InGaZnO₄ (P2/m), Li replacing Zn (Li(Zn)), S = 1/2 center in charge state 0, symmetry close to C1, host with ordered rows of Ga and Zn / DD-PBE0 on HSE06 geometries / net unpaired spin on all gallium atoms combined -0.01 electrons / net unpaired spin on all indium atoms combined 0.00 electrons / net unpaired spin on all lithium atoms combined -0.01 electrons / net unpaired spin on all oxygen atoms combined 1.02 electrons / net unpaired spin on all zinc atoms combined 0.00 electrons